DFT results

crystal; space group; case; method; remark; ²⁹Si HFC A_xx (principal value of smallest magnitude) [MHz]; ²⁹Si hyperfine parameter A_2 (principal values ordered by magnitude) [MHz]; ²⁹Si A-tensor eigenvalue of greatest magnitude [MHz]
diamond cubic Si; Fd-3m; interstitial Al, charge +2, spin 1/2, about Td symmetry, nucleus: Si with 4 Si at 2.35 to 2.36 Å, 4.73 Å from the atom with the most spin, mean of 4 alike; HSE06 hybrid DFT; the isotropic part lacks core polarization; -10.2; -10.2; -10.9